First-principles data

According to DFT-PBEsol, Hg2Zn2SeTe3 (space group P-4m2) has a single-crystal elastic constant C44 of 25.02 GPa, an isotropic Poisson ratio (VRH) of 0.336, a polycrystalline P-wave velocity of 3.221 km/s, a shear sound speed (polycrystalline) of 1.601 km/s and an elastic-constant Debye temperature T_D of 172.9 K.
At the SevenNet-l3i5 (machine-learned potential) level, Lu2AsO2 (space group I4/mmm) shows a single-crystal elastic constant C44 of 7.81 GPa, an isotropic Poisson ratio (VRH) of 0.342, a polycrystalline P-wave velocity of 3.438 km/s, a shear sound speed (polycrystalline) of 1.683 km/s and an elastic-constant Debye temperature T_D of 219.0 K.